Compound & Space group & System & Method & Remark & Result \\
\hline
filled skutterudite BaRu₄Sb₁₂ & - & Ru-site Pt, 1 out of 8 & PBEsol & - & a 9.316 Å; average bond length at the dopant site (6 nearest neighbors) 2.685 Å; ΔV_atom/V_atom 0.355 % \\
LaO2 & C2/m & - & DD-PBE0 & - & calculated largest E_g near the Fermi energy 5.924 eV; calculated gap between the highest occupied and lowest unoccupied levels 5.924 eV \\
Ti5Ta & P-62m & V substituting for Ta, 1 in 6 & r2SCAN & - & electronic DOS in a window of about ±0.4 eV centered on the Fermi energy 1.323 states/eV per atom \\
CaNiSi2 & Cmcm & (001) surface, 7.8 Å film & PBEsol+DMFT & - & largest persistent d-electron local moment in the paramagnet 0.056 Bohr magnetons; largest equal-time local magnetic moment of any d shell 0.978 Bohr magnetons; mass enhancement factor 1.084 \\
(001)-oriented Ni₄Rh₅ surface & I4/mmm, no. 139 & thickness t = 3.6 Å & HSE06 & doubtful & work function 4.5 eV \\
Tl2VClF5 & I4mm & - & PBEsol & - & mean atomic volume 19 Å3/atom \\
AuNi₂Zn & - & slab cut parallel to the (100) plane, thickness: approx. 8 Å, indexing: ordered cell, substitution: Ag for outermost Au & HSE06 & doubtful: the cells may differ in a second way, such as a distortion that only some of them made, so their differences needn't come from the stated change & max. atomic spin moment m_s 0.976 Bohr magnetons \\
GaRu₄Ti₅ & P4/mmm, no. 123 & neutral Ru-site vacancy (site 1 of 2), supercell size: 40 atoms, reference: pure elements & PBEsol & doubtful & formation energy 2.6 eV \\
(112̄0)-oriented AgIn₂Sr surface & R3̄m, no. 166 & thickness t = 4.7 Å & HSE06 & - & electronic DOS in a window of about ±0.2 eV centered on the Fermi energy 0.585 states/eV per atom \\
Ni₁₂Pt₂Si₇ & P6̄, no. 174 & - & TM & - & electronic DOS in a window of about ±0.4 eV centered on the Fermi energy 0.437 states/eV per atom \\
ordered Hg₂NI₀.₇₅Cl₀.₂₅ & P3̄m1, no. 164 & - & PBEsol & doubtful: the cell and its end members may not have kept one structure & formation energy referenced to the P63/mmc phases of Hg₂NCl and Hg₂NI 0.939 meV per atom \\
(100)-oriented NbSnY surface & P4/nmm, no. 129 & thickness t = 4.2 Å & HSE06 & doubtful: it includes the strain energy of another functional's geometry & surface formation energy 1.6 J/m² \\
AlCrFeW & F4̄3m, no. 216 & - & PET-OMat-S (machine-learned potential) & - & bulk elastic modulus 211 GPa \\
ordered Al₀.₇₅Ga₀.₂₅Sb₀.₅As₀.₅ & Cmm2, no. 35 & - & PET-MAD-S 1.6 (machine-learned potential) & - & bulk elastic modulus 58 GPa \\
As₂B₄PSb & R3m, no. 160 & neutral B-on-Sb antisite, supercell size: 32 atoms, reference: pure elements & MACE-MPA-0 (machine-learned potential) & - & formation energy 0.2 eV \\
(112̄0)-oriented HNaS surface & R3m, no. 160 & thickness t = 6.6 Å & HSE06 & - & ionization potential (IP) 6.0 eV \\